Calculated properties

BiInTe₃, freestanding sheet | HSE03 (remark: doubtful) | CBM depth below vacuum 4.67 eV
Al₂Se₄Zn, freestanding sheet, same cell size and shape as ZnAl₂S₄ | SCAN | CBM depth below vacuum 3.34 eV
MoTe₄W, freestanding sheet | r2SCAN+rVV10 | CBM depth below vacuum 3.80 eV
Al₆SSe₅, freestanding sheet, both in-plane lattice constants changed by +0.5% | LAK | CBM depth below vacuum 3.59 eV
HfSeTe, freestanding sheet | HSE06 hybrid DFT (remark: doubtful) | CBM depth below vacuum 5.00 eV
Bi₂InS₆Sb, freestanding sheet | PBE0@PBE (remark: doubtful) | CBM depth below vacuum 4.63 eV
GaTe, sheet | DFT (PBEsol) | CBM depth below vacuum 3.97 eV
OSn, freestanding sheet | HSE06 hybrid DFT (remark: doubtful: this k-mesh is coarse for a metal) | CBM depth below vacuum 2.11 eV
GeSb₂Te₄, freestanding sheet, same cell size and shape as SnSb₂Te₄ | DFT (PBEsol) | CBM depth below vacuum 4.36 eV
CdCl₄Mn, freestanding sheet, uniaxial ΔL/L0 = +2% along the in-plane direction orthogonal to a shortest lattice vector | DFT (PBE) | CBM depth below vacuum 4.27 eV
MoS₆TiW, freestanding sheet, uniaxial ΔL/L0 = +0.5% along the in-plane direction orthogonal to a shortest lattice vector | PW91 | CBM depth below vacuum 5.90 eV
Cl₃Y, freestanding sheet | r2SCAN meta-GGA | CBM depth below vacuum 3.12 eV
S₂Zr, freestanding sheet, both in-plane lattice constants changed by +1.5% | DFT (PBEsol) | CBM depth below vacuum 5.26 eV
SSe₃SiSn, freestanding sheet, both in-plane lattice constants changed by +2.4% | HSE06 hybrid DFT (remark: doubtful) | CBM depth below vacuum 5.60 eV
S₃Sc₄Se₃, freestanding sheet | LAK | CBM depth below vacuum 4.90 eV
SnBi2Te4, sheet | DFT (PBE) | CBM depth below vacuum 4.40 eV
IIn, freestanding sheet, εyy = +1%, other strain components zero, y in-plane and ⊥ shortest lattice vector | DFT (PBE) | CBM depth below vacuum 2.79 eV
BrI₇Pb₂Sn₂, freestanding sheet | DFT (PBEsol) (remark: doubtful) | CBM depth below vacuum 3.92 eV
AgBiClP, freestanding sheet, both in-plane lattice constants changed by +2% | HSEsol (remark: doubtful) | CBM depth below vacuum 3.41 eV
MgO₂Sn, freestanding sheet | PBE+D3(BJ) (remark: doubtful) | CBM depth below vacuum 1.25 eV
AsScSe₂Te, freestanding sheet, same cell size and shape as ScSbSe₂Te | r2SCAN meta-GGA (remark: doubtful) | CBM depth below vacuum 4.70 eV
GeS, freestanding sheet | DFT (PBE) | CBM depth below vacuum 3.34 eV
In₂SSe, freestanding sheet | DFT (PBEsol) (remark: doubtful) | CBM depth below vacuum 4.41 eV
HfSe₄Zr, freestanding sheet, uniaxial ΔL/L0 = +1.2% along the in-plane direction orthogonal to a shortest lattice vector | HSEsol | CBM depth below vacuum 5.00 eV